TiP-type HfAs; HSE06 with spin–orbit coupling; S<sub>undoped</sub>(300 K) with DOS scattering -7 μV/K
ZrS3 (space group Cmcm); r²SCAN with spin–orbit coupling (remark: The undoped crystal's own electrons and holes change the coefficient by 10 μV/K or more up to 10¹⁸ per cm³ at 900 K, and the second set's often at heavier doping and lower temperature too. Those values hang on the gap, and on giving electrons and holes the same relaxation time. r2SCAN usually makes a gap too narrow. HSE06 gives these bands a gap of 1.82 eV); S<sub>undoped</sub>(600 K) with DOS scattering -944 μV/K
InTaO3 (space group C2/m); r²SCAN with spin–orbit coupling; S<sub>undoped</sub>(900 K) with DOS scattering -926 μV/K
Ti3AlC2 (space group P63/mmc); r²SCAN with spin–orbit coupling (remark: The undoped crystal's own electrons and holes change the coefficient by 10 μV/K or more up to 10²¹ per cm³ at 300 K, up to 10²¹ at 600 K and up to 10²¹ at 900 K, and the second set's often at heavier doping and lower temperature too. Those values hang on the overlap, and on giving electrons and holes the same relaxation time. r2SCAN can close a real gap. HSE06 gives these bands no gap); S<sub>undoped</sub>(300 K) with DOS scattering 9 μV/K
trilithium heptaphosphide (Li<sub>3</sub>P<sub>7</sub>) (space group P2<sub>1</sub>2<sub>1</sub>2<sub>1</sub>); r²SCAN with spin–orbit coupling; S<sub>undoped</sub>(900 K) with DOS scattering 625 μV/K
TlHgAsS<sub>3</sub> (space group Cmce); HSE06 with spin–orbit coupling; S<sub>undoped</sub>(900 K) with DOS scattering -1048 μV/K
Sr<sub>3</sub>Rh<sub>8</sub>B<sub>6</sub> (space group Fmmm); r²SCAN with spin–orbit coupling (remark: The undoped crystal's own electrons and holes change the coefficient by 10 μV/K or more up to 10²¹ per cm³ at 300 K, up to 10²¹ at 600 K and up to 10²¹ at 900 K, and the second set's often at heavier doping and lower temperature too. Those values, of which some even have their sign reversed, hang on the overlap, and on giving electrons and holes the same relaxation time. r2SCAN can close a real gap); S<sub>undoped</sub>(300 K) with DOS scattering -3 μV/K
Li2AgGe (space group R-3m); HSE06 with spin–orbit coupling; S<sub>undoped</sub>(600 K) with DOS scattering 5 μV/K
BaRh<sub>2</sub>Si<sub>9</sub> (space group C2/c); HSE06 with spin–orbit coupling; S<sub>undoped</sub>(600 K) with DOS scattering 9 μV/K
CaY<sub>2</sub>Te<sub>4</sub> (space group P2/m); r²SCAN with spin–orbit coupling (remark: The undoped crystal's own electrons and holes change the coefficient by 10 μV/K or more up to 10¹⁹ per cm³ at 900 K, and the second set's often at heavier doping and lower temperature too. Those values hang on the gap, and on giving electrons and holes the same relaxation time. r2SCAN usually makes a gap too narrow. HSE06 gives these bands a gap of 0.90 eV); S<sub>undoped</sub>(900 K) with DOS scattering -9 μV/K
half-Heusler TiRhBi; HSE06 with spin–orbit coupling; S<sub>undoped</sub>(600 K) with DOS scattering 886 μV/K; S<sub>undoped</sub>(900 K) with DOS scattering 606 μV/K
CuAl<sub>3</sub>As<sub>2</sub>Se<sub>2</sub> (space group P-4m2); r²SCAN with spin–orbit coupling (remark: The undoped crystal's own electrons and holes change the coefficient by 10 μV/K or more up to 10¹⁸ per cm³ at 900 K, and the second set's often at heavier doping and lower temperature too. Those values hang on the gap, and on giving electrons and holes the same relaxation time. r2SCAN usually makes a gap too narrow. HSE06 gives these bands a gap of 1.97 eV); S<sub>undoped</sub>(600 K) with DOS scattering -1061 μV/K
lanthanum fluoride selenide (LaSeF) (space group P6<sub>3</sub>/mmc); r²SCAN with spin–orbit coupling; S<sub>undoped</sub>(900 K) with DOS scattering -971 μV/K
Ru2Si3 (space group Pbcn); r²SCAN with spin–orbit coupling (remark: The undoped crystal's own electrons and holes change the coefficient by 10 μV/K or more up to 10¹⁸ per cm³ at 900 K, and the second set's often at heavier doping and lower temperature too. Those values hang on the gap, and on giving electrons and holes the same relaxation time. HSE06 gives these bands a gap of 1.08 eV); S<sub>undoped</sub>(300 K) with DOS scattering 1090 μV/K
TaNiTe<sub>5</sub> (space group Cmcm); r²SCAN with spin–orbit coupling (remark: The undoped crystal's own electrons and holes change the coefficient by 10 μV/K or more up to 10²¹ per cm³ at 300 K, up to 10²¹ at 600 K and up to 10²¹ at 900 K, and the second set's often at heavier doping and lower temperature too. Those values, of which some even have their sign reversed, hang on the overlap, and on giving electrons and holes the same relaxation time. r2SCAN can close a real gap. HSE06 gives these bands no gap); S<sub>undoped</sub>(600 K) with DOS scattering -4 μV/K; S<sub>undoped</sub>(900 K) with DOS scattering -9 μV/K